Formula; Space group; Method; Shear modulus [GPa]; Young's modulus [GPa]; Poisson ratio; Density [g/cm³]; Hydrostatic bulk modulus [GPa]; Universal anisotropy index
Cu3Ag2Zn4; C2/m; r2SCAN; 29.2; 81.1; 0.39; 8.97; 122; 6.3